DFT results

At the r²SCAN+rVV10 level, Cs3TiCl7 (P4/mbm, No. 127) shows a heat of formation of -2.2 eV/atom. At the r²SCAN level, Rb2PaTaO6 (P4mm, No. 99) shows a heat of formation of -3.1 eV/atom. According to r²SCAN+rVV10, ordered K0.5Li0.5GaBr4 (R-3, No. 148) has a heat of formation of -1.3 eV/atom. At the r²SCAN+rVV10 level, Ba5GaI5 (C2/m, No. 12) shows a heat of formation of -1.5 eV/atom. At the r²SCAN level, K2LiMnP2 (Ibam, No. 72) shows a heat of formation of -0.6 eV/atom. According to r²SCAN, Mg8Ir2Ga (C2/m, No. 12) has a heat of formation of -0.3 eV/atom. At the r²SCAN level, ScMnCo4 (F-43m, No. 216) shows a heat of formation of -0.2 eV/atom. At the r²SCAN+rVV10 level, K4Np3S8 (R-3m, No. 166) shows a heat of formation of -1.7 eV/atom. According to r²SCAN, Sc5PTe4 (R-3m, No. 166) has a heat of formation of -1.4 eV/atom. According to r²SCAN, Sc2HfP (Cmcm, No. 63) has a heat of formation of -0.8 eV/atom. According to r²SCAN, La2Ni3IrSn4 (P-4m2, No. 115) has a heat of formation of -0.6 eV/atom. According to r²SCAN, CsPaUO6 (Imma) has a heat of formation of -3.3 eV/atom.